Calculated properties

Crystal & System & Method & Remark & Fermi level, counted upwards from the conduction band minimum, at which the ion takes two electrons and parts into a neutral O vacancy and a distant ion (charge +1) [eV] \\
\hline
Cl_O defect in a-In-Zn-O (In/Zn = 5/1) & averaged across sites & r²SCAN & a learned potential made the glass; not checked against measurements; the sites that gave a value needn't be typical; some of the neutral vacancies are shallow in r2SCAN, and may ionise in a larger cell & 1.36 \\
F_O defect in a-In-Zn-O (In/Zn = 2/1) & at the oxygen position bound to indium at 2.11, 2.14 and 2.16 Å and to zinc at 2.39 Å before defect formation & r²SCAN & a learned potential made the glass; not checked against measurements; one site in one model & 1.50 \\
F_O defect in a-Ga-Zn-O (Ga/Zn = 1/1) & O site, d(Ga–O) = 1.84, 1.86 Å and d(Zn–O) = 1.94 Å in the defect-free cell & DD-PBE0 & a learned potential made the glass; not checked against measurements; one site in one model & -0.42 \\
F on O's site in amorphous In-Ga-Zn oxide (In:Ga:Zn = 3:1:1) & at an O site originally bonded to Zn at 1.91 Å, In at 2.02 Å, In at 2.03 Å & DD-PBE0 & a learned potential made the glass; not checked against measurements; one site in one model & 0.01 \\